Computed values

Q: What does ωB97M(2)//PBE0-D3(BJ) give for the gas-phase reaction W(NtBu)2(OiPr)2 → W(NtBu)2(OH)(OiPr) + propene (remark: not checked against measurements)?
A: The activation enthalpy at 298 K (one step) is 246.6 kJ/mol.

Task: estimate the PW6B95-D3(BJ)//ωB97X-D3(BJ) result for the product complex of the gas-phase ligand exchange RhF6 + SiH2Cl2 → RhClF5 + SiH2ClF (quartet) (remark: not checked against measurements).
Answer: enthalpy at 298 K relative to the separated reactants -173.9 kJ/mol

Q: What does r2SCAN-D4/SMD//B3LYP-D4 give for aqueous acid attack by H3O⁺ on cluster-modeled TiO2 (TiF3-OTi(OH)3) with hydrolytic Ti-O bond rupture (with 3 extra water molecules treated explicitly, 1 mol L⁻¹ etchant, via hydrolysis) (remark: this method missed its lab check; probably too high, as the hydronium must stay beside the bond; includes the metal's uptake of water; the metal may hold too few waters; forms with a further bridge, which can be much lower, were left out)?
A: The Gibbs energy of the reactant complex relative to the separated reactants (25 °C) is -18.4 kJ/mol, the Gibbs energy of the transition state relative to the separated reactants (Ti-O breaks, 25 °C) is 36.0 kJ/mol and the Gibbs energy of the product complex relative to the separated reactants (25 °C) is 29.0 kJ/mol.

Task: estimate the r²SCAN result for diffusion of the Ni vacancy along the coincidence interface of NiAl(110) with bcc Ta(110) (CSL-type match of 2:3 surface cells, in-plane rotation 0°, Ta strain 0.1% and 0.1%) (remark: this method missed its lab check; an idealized interface).
Answer: migration barrier (along [001]) 1.44 eV

Task: estimate the PW6B95-D3(BJ)//ωB97X-D3(BJ) result for the reactant complex of the gas-phase reaction Mo(cyclo[CH2CHCHCHCHCHCH])(CO)2 + SiH(OSiH3)3 → MoH(cyclo[CH2CHCHCHCHCHCH])(Si(OSiH3)3)(CO)2 (singlet; second reactant: a molecular model of a hydride; surface modeled: silica) (remark: not checked against measurements).
Answer: enthalpy at 298 K relative to the separated reactants -88.4 kJ/mol

Task: estimate the rev-vdW-DF2//r2SCAN+rVV10 result for the reaction Si2H6(g) → Si2H5* + H* (dissociative adsorption) at the two atoms of one dimer (bare Si and bare Si) on adsorbate-free Si(001)-(2×1) strained biaxially by +3.0% in the surface plane (periodic surface cell, 2.51 nm²) (remark: r2SCAN+rVV10 missed its lab check on barriers).
Answer: activation barrier (from the adsorbed state) 0.21 eV, transition-state energy (relative to the separated reactants) -0.40 eV, reverse barrier 1.96 eV and overall barrier (largest rise from any state to a later one) 0.21 eV

Task: estimate the HSE result for Ba-doped polar orthorhombic ZrO2 (Pca2₁) with Ba on 6.25% of cation sites and charge-compensating vacancies on 3.12% of O sites (zero external stress, random alloy modelled by one Zr30Ba2O62 SQS) (remark: not checked against measurements).
Answer: mean optical permittivity 4.61

Task: estimate the PBEsol ΔSCF on r2SCAN+rVV10 geometries result for a C atom (bonded to 2 C and S) of gaseous benzenethiol (PhSH) (single molecule in vacuum).
Answer: core-level C 1s binding energy (from the vacuum level, calibrated to one measured line) 291.25 eV and core-level C 1s binding-energy shift (relative to C bonded to 4 H in gaseous CH4) 0.41 eV

Task: estimate the DD-PBE0 result for Cl_O in amorphous In-Ga-Zn-O (In:Ga:Zn = 4:1:1) (fourfold O site in the pristine host, with Zn at 1.96 Å and In at 2.09, 2.14 and 2.20 Å) (remark: a learned potential made the glass; not checked against measurements; one site in one model; the ion has left its site, so it's more like an interstitial near a neutral vacancy; includes a lasting rearrangement of the glass).
Answer: transition level below conduction band (+1/-1) -0.69 eV

Q: What does PBE0-D3(BJ) give for the gas-phase reaction Ge(dmamp)2 + H2O → Ge(OH)(dmamp) + Hdmamp (dmamp: 1-dimethylamino-2-methyl-2-propoxo) (remark: not checked against measurements)?
A: The reaction enthalpy at 298 K is 18.1 kJ/mol and the reaction entropy at 298 K and 1 bar is 52 J/(mol K).

Task: estimate the RPBE//rev-vdW-DF2 result for the reaction Al(CH3CH(CH2)CH3)* + H* → Al* + CH3CH(CH3)CH3* on Al-terminated θ-CuAl2(001) (remark: this method puts whole depositions too far uphill).
Answer: reaction energy (each species adsorbed separately) -0.58 eV

Q: What does r²SCAN give for MnP-type RhSi(010) with one N adatom per surface cell (surface area per cell: 142 Å²) (remark: not checked against measurements)?
A: The fraction of reflected electrons that keep their in-plane wavevector is 0.78 and the fraction of electrons reflected into another band is 0.41.